DFT results

DFT-r2SCAN gives Cr2Mn10Y in Cmcm, #63 a formation energy per atom of 0.04 eV per atom.
r²SCAN+rVV10 predicts that Ag2Cs2Te4Ti in C222, #21 has a Bader partial charge averaged over Cs sites of 0.78 e, a Bader partial charge averaged over Ag sites of 0.06 e, a Bader partial charge averaged over Ti sites of 1.48 e and a Bader partial charge averaged over Te sites of -0.79 e.